When Yb2Al2O5 in Pnma is calculated with DFT-HSE06, the calculated band gap is 1.08 eV.